Computed values

| Crystal | Space group | Method | Remark | Result |
|---|---|---|---|---|
| ClCrO3Rb | P2_1/c, no. 14 | r2SCAN meta-GGA | - | Rb 4p electron count per atom (filled states) 6.0; mean energy of the filled rubidium 4p states measured from the valence band edge -7.89 eV; Cr 3d electron count per atom (filled states) 4.0; mean energy of the filled chromium 3d states measured from the valence band edge -3.22 eV; Cl 3p electron count per atom (filled states) 5.4; mean energy of the filled chlorine 3p states measured from the valence band edge -1.49 eV |
| CoGaV | P6_3/mmc, no. 194 | r2SCAN meta-GGA | - | density of states at the Fermi level 0.60 per eV per atom |
| C6TaZr5 | C2/m, no. 12 | r2SCAN meta-GGA | - | atomic volume 13 A^3/atom |
| CaCoAuP | P4/nmm | r2SCAN meta-GGA | - | Vzz(Ca) -2.08 ×10²¹ V/m²; η of the EFG at Ca 0.00; absolute value of eQV_zz/h at the calcium nucleus 2.06 MHz; Ca NQR frequency ν_NQR (highest line) 0.440 MHz; Vzz(Co) -1.91 ×10²¹ V/m²; η of the EFG at Co 0.00 |
| LaCo2Cu | R-3m | r2SCAN meta-GGA | - | average Bader volume per La atom 24.4 Å3; average Bader volume per Co atom 16.0 Å3; average Bader volume per Cu atom 16.8 Å3 |
| RbRuF6 | R-3m | r2SCAN meta-GGA | - | C11 39.4 GPa; C12 15.3 GPa; C13 6.6 GPa; C33 38.0 GPa; C44 4.1 GPa; C14 -0.8 GPa |
| HfMg3N6Ti2 | C2/m, no. 12 | r2SCAN meta-GGA | - | C46 -24.1 GPa |
| Al3Au4La2Si | P-4m2, no. 115 | r2SCAN meta-GGA | - | average Bader volume per La atom 22.1 Å3; average Bader volume per Au atom 29.5 Å3; average Bader volume per Al atom 8.8 Å3; average Bader volume per Si atom 16.2 Å3 |
| Mg30MnO32V | P4/mmm, no. 123 | r2SCAN+U | - | Mn 3d electron count per atom (filled states) 5.2; mean energy of the filled manganese 3d states measured from the valence band edge -3.64 eV; V 3d electron count per atom (filled states) 3.6; mean energy of the filled vanadium 3d states measured from the valence band edge -1.10 eV; O 2p electron count per atom (filled states) 5.5; mean energy of the filled oxygen 2p states measured from the valence band edge -4.95 eV |
| C10H12Cl2O4 | P2_1/c, no. 14 | r2SCAN+rVV10 | - | formation enthalpy -0.4 eV per atom |
| C14H34B18CoOS4 | P1, no. 1 | r2SCAN+rVV10 | - | mean atoms-in-molecules (AIM) charge on Co 0.52 e; mean atoms-in-molecules (AIM) charge on H -0.26 e; mean atoms-in-molecules (AIM) charge on B 0.79 e; mean atoms-in-molecules (AIM) charge on C -0.44 e; mean atoms-in-molecules (AIM) charge on O -1.41 e; mean atoms-in-molecules (AIM) charge on S 0.36 e |
| SrAgBiSe3 | P21/m | r2SCAN+rVV10 | - | C46 -1.2 GPa |
| Ga4Ni3 | Ia-3d, no. 230 | r2SCAN meta-GGA | - | bulk modulus K 155 GPa |
| CaCuAu3 | I4mm | r2SCAN meta-GGA | - | ħω_p 4.75 eV; √⟨v_F²⟩ 6.42 ×10⁵ m/s; ρ·λ 16.7 ×10⁻¹⁶ Ω m²; smallest principal plasma frequency 4.45 eV; ħω_p (max) 4.90 eV; ρλ product along the best axis 16.5 ×10⁻¹⁶ Ω m² |
| BrH2I3Pr2 | P3m1, no. 156 | r2SCAN+rVV10 | - | ΔE(VB1–VB2) 0.16 eV |
| FeHfRhSn | F-43m, no. 216 | r2SCAN meta-GGA | - | C11 239 GPa; C12 131 GPa; C44 92.2 GPa |
| Y6SnSe5 | C2/m | r2SCAN+rVV10 | - | real permittivity ε′ at 633 nm 2.8; imaginary part of the dielectric function at 633 nm 4.4 |
| T′-CuLa2O4 | - | r2SCAN meta-GGA | - | electron effective mass mn* (density of states) 2.3 m_0; effective density of states for electrons at room temperature 8.9e+19 cm⁻³; E(next same-spin CB) − E(lowest CB) 4.12 eV; hole eff. mass 0.53 m_0; hole DOS effective mass 2.7 m_0; effective density of states in the valence band at room temperature 1.1e+20 cm⁻³ |
| Cl6ErInSr | P-31c, no. 163 | r2SCAN+rVV10 | 4f levels left out | energy above the ground-state hull 56 meV/atom; density 3.38 g cm⁻³ |
| CuCoBr4 | I-4 | HSE06 hybrid DFT | - | calculated band-gap energy 1.9 eV |
| RaLaCo2O5 | C2/m | r2SCAN+U | One compound that might be among its lowest competing phases, Ra8Co7O21 (structure by analogy, space group Fdd2, with 72 atoms in its primitive cell), went uncalculated, so the energy above the hull may be too low | energy above the ground-state hull 0.0 meV/atom |
| Cu5Si | Cmmm | r2SCAN meta-GGA | - | formation enthalpy 0.0 eV per atom |
| Ir2Mg2PdY3Zn | Amm2, no. 38 | r2SCAN meta-GGA | - | average Bader volume per Y atom 15.6 Å3; average Bader volume per Mg atom 7.1 Å3; average Bader volume per Ir atom 34.7 Å3; average Bader volume per Pd atom 33.5 Å3; average Bader volume per Zn atom 17.4 Å3 |
| La2RhIn | Pnma | r2SCAN meta-GGA | - | mean atoms-in-molecules (AIM) charge on La 1.24 e; mean atoms-in-molecules (AIM) charge on Rh -1.59 e; mean atoms-in-molecules (AIM) charge on In -0.89 e |